Calculated properties

compound & system & functional & remark & threshold recoil energy [eV] & ratio of the threshold recoil energy to the frozen-atom removal energy \\
\hline
bare Si(100), with buckled dimers (p(2×2)) & recoil ejection of Si from the surface, kick 25° from the outward normal at a random open azimuth to the Si atom, which has 3 Si-Si bonds to the surface and is outermost, 1.18 nm² cell at 0 K & r2SCAN molecular dynamics & this method missed its lab check on differences between elements' cohesive energies & 9.31 & 1.47 \\
(100) face of TiN with no adsorbed species & recoil ejection of N from the surface, kick 25° from the outward normal at a random open azimuth to the N atom, which has 5 N-Ti bonds to the surface and is outermost, 0.71 nm² cell at 0 K & r2SCAN molecular dynamics & not checked against measurements & 11.4 & 1.36 \\